Simulation summary

Q: What does r²SCAN+rVV10 give for a free-standing (-101) film of 5 cation layers cut from monoclinic (P21/c) HfO2 (bare) (remark: not checked against measurements)?
A: The ⟨dM–O⟩ for surface μ_2-O is 2.01 angstrom, the mean Bader charge qB of μ_2-O at the surface is -1.27 e, the ⟨dM–O⟩ for surface μ_3-O is 2.11 angstrom and the mean Bader charge qB of μ_3-O at the surface is -1.30 e.

Q: What does r²SCAN+rVV10 give for a freestanding (110)-oriented monoclinic ZrO2 (P21/c) thin film with a thickness of 8 cation layers (2-by-1 cell, both faces clean) (remark: not checked against measurements)?
A: The ⟨dM–O⟩ for surface μ_2-O is 1.99 angstrom, the mean Bader charge qB of μ_2-O at the surface is -1.25 e, the ⟨dM–O⟩ for surface μ_3-O is 2.12 angstrom and the mean Bader charge qB of μ_3-O at the surface is -1.32 e.

Q: What does r²SCAN+rVV10 give for free-standing TiO2 in the rutile structure (P42/mnm, (100) slab, thickness = 2 cation layers) (unpassivated) (remark: not checked against measurements; the film left that phase as it relaxed, and what it became depends on the search)?
A: The ⟨dM–O⟩ for surface μ_2-O is 1.82 angstrom, the mean Bader charge qB of μ_2-O at the surface is -1.04 e, the ⟨dM–O⟩ for surface μ_3-O is 2.02 angstrom and the mean Bader charge qB of μ_3-O at the surface is -1.22 e.

Task: estimate the r²SCAN+rVV10 result for a free-standing (100) film of 7 cation layers cut from monoclinic (P21/c) Hf0.5Zr0.5O2 (Hf and Zr in alternate planes, bare) (remark: not checked against measurements).
Answer: mean bond distance from O to its 2 nearest-neighbor cations at the surface where the vacuum level is higher 1.97 angstrom, average Bader charge of O bonded to 2 cations at the surface with the higher vacuum level -1.21 e, mean bond distance from O to its 4 nearest-neighbor cations at the surface where the vacuum level is higher 2.24 angstrom and average Bader charge of O bonded to 4 cations at the surface with the higher vacuum level -1.38 e

Task: estimate the r²SCAN+rVV10 result for free-standing SnO2 in the rutile structure (P42/mnm, (101) slab, thickness = 6 cation layers) (unpassivated) (remark: not checked against measurements).
Answer: ⟨dM–O⟩ for surface μ_2-O 1.99 angstrom, mean Bader charge qB of μ_2-O at the surface -1.20 e, ⟨dM–O⟩ for surface μ_3-O 2.13 angstrom and mean Bader charge qB of μ_3-O at the surface -1.26 e

Q: What does r²SCAN+rVV10 give for free-standing wz-AlN(10-10) (bulk space group P6_3mc, thickness of 6 cation layers) (2×1 supercell, 4 H2O adsorbed on each surface per 31 Å² cell) (remark: not checked against measurements)?
A: The ⟨dM–O⟩ for surface μ_2-O is 1.72 angstrom, the mean Bader charge qB of μ_2-O at the surface is -1.64 e, the mean surface M–(μ_1-OH) distance is 1.73 angstrom and the avg. OH Bader charge (at the surface, bound to 1 cation) is -0.86 e.

Q: What does r²SCAN+rVV10 give for a self-standing CeO2(100) film of 2 cationic layers derived from the bulk Fm-3m fluorite structure (unpassivated) (remark: not checked against measurements; it may have no barrier to the lower form; only metastable)?
A: The mean d(M–O_2c) on the lower-E_vac face is 2.16 angstrom, the mean Bader charge on O atoms coordinated by 2 cations on the lower-vacuum-level face is -1.12 e, the mean d(M–O_4c) on the lower-E_vac face is 2.37 angstrom and the mean Bader charge on O atoms coordinated by 4 cations on the lower-vacuum-level face is -1.20 e.